Computed values

When a Zr atom (bonded to 7 O at 2.04 to 2.25 Å; 6.3 Å into the orthorhombic Hf0.5Zr0.5O2 from the interface) in a stack of orthorhombic Hf0.5Zr0.5O2(100) on amorphous SiO2 is calculated with PBEsol ΔSCF on HSE06 geometries (remark: atoms' shifts narrowly missed their lab check; one small model of the interface; the alloy is an ordered stand-in), the Zr 3d core-electron binding-energy shift ΔEb against the site-averaged value inside orthorhombic Hf₀.₅Zr₀.₅O₂ is -0.01 eV, the initial-state part of the Zr 3d shift (relative to the mean line inside the orthorhombic Hf0.5Zr0.5O2) is -0.01 eV and the final-state (screening) part of the Zr 3d shift (relative to the mean line inside the orthorhombic Hf0.5Zr0.5O2) is 0.00 eV.

When Si on Zr's site in monoclinic ZrO2 (P21/c) (charge 0, atom: Zr with 7 O at 2.02 to 2.28 Å, 3.9 Å from the defect) is calculated with PBEsol ΔSCF on r2SCAN geometries (remark: such values missed their lab check, which had only other elements), the Zr 3d core-level shift relative to the perfect crystal is 0.35 eV.

We ran r2SCAN ΔSCF on the carbon–nitrogen complex (CO–NO) in HfZrO₄ (Pc) (polar orthorhombic phase, Hf and Zr in alternate (001) planes, charge +1, on the O site with 2 Hf at 2.12 to 2.24 Å and 2 Zr at 2.15 to 2.26 Å and the O site with 2 Hf at 2.13 to 2.25 Å and 2 Zr at 2.13 to 2.26 Å, atom: Zr with 5 O at 2.04 to 2.28 Å, 1 N at 2.17 Å and 1 C at 2.20 Å, 2.2 Å from the defect) (remark: such values missed their lab check, which had only other elements) and found that its Zr 3d core-level shift relative to the perfect crystal is -1.16 eV, its Zr 3d initial-state CLS vs. defect-free bulk is -0.87 eV and its ΔEB(Zr 3d) due to final-state effects (vs. the pristine host) is -0.29 eV.